Simulation summary

FeCo5Li2 (I4/mmm, tetragonal) (uniaxial ε_[100] = -2.4%, ε_⊥ = 0) was studied in DFT-r2SCAN, where its net magnetic moment equals 1.35 μB/atom. Within DFT (LDA), Ge3S2Te4 (P3m1, trigonal) (at 3 GPa) is found to have a volume of 22.5 Å³/atom. Within DFT-r2SCAN, MnFe (Cmmm, orthorhombic) (remark: doubtful: it relaxed to a cell whose proportions differ from the given one's by over 8%) is found to have a longitudinal speed of sound in a polycrystal of 4.980 km/s, a transverse speed of sound in a polycrystal of 2.797 km/s and an elastic Debye temperature of 396.8 K. NaAc2RuSe6 (Fm-3m, cubic) was studied in DFT-PBEsol (remark: not the ground state), where its formation energy equals -0.94 eV/atom. Within rev-vdW-DF2, AlGaTe2 (P4/nmm, tetragonal) (remark: doubtful: the k-mesh, or the interpolation on it, may be too coarse) is found to have a density of states within about 0.2 eV of the Fermi level of 0.433 states/eV per atom. InPt5Pd2 (I4/mmm) was studied in DFT-PBEsol, where its formation energy equals -0.20 eV/atom. Sr2Mn3Sb2O2 (I4/mmm) (no spin) was studied in DFT-PBEsol, where its density of states within about 0.4 eV of the Fermi level equals 1.153 states/eV per atom and its energy relative to the ferromagnetic start equals 606.9 meV per Mn atom. Within r2SCANh, Hf2SnS2Se4 (P3m1, trigonal) (at 2 GPa) is found to have a computed smallest direct gap of 2.140 eV. Ir5Al7 (P3m1, trigonal) was studied in DFT-HSE06, where its density of states within about 0.4 eV of the Fermi level equals 0.400 states/eV per atom. Within MACE-MPA-0 (machine-learned potential), TaIr2Co (Amm2, orthorhombic) (at the lattice parameters of MoIr2Co) is found to have a shear modulus (Hill average) of 163.6 GPa, a Young's modulus (Hill average) of 431.6 GPa, a Poisson's ratio (Hill average) of 0.320, a longitudinal speed of sound in a polycrystal of 5.712 km/s, a transverse speed of sound in a polycrystal of 2.942 km/s and an elastic Debye temperature of 409.8 K. Within r2SCAN0, Hf3TiS2Se6 (P3m1, trigonal) is found to have a computed band gap of 1.66 eV. Within PET-MAD-S 1.6 (machine-learned potential), LaCu3Al2 (P6/mmm, hexagonal) (remark: without LO-TO splitting) is found to have a highest zone-center phonon frequency of 317 cm-1.